According to r²SCAN, AuCa4Ge3 (Pmm2, #25) has a volume-normalised absorption cross-section of a small spherical particle in water over 400–700 nm of 16 μm²/μm³ and a volume-normalised absorption cross-section of a small spherical particle in water over 700–1350 nm of 7.3 μm²/μm³.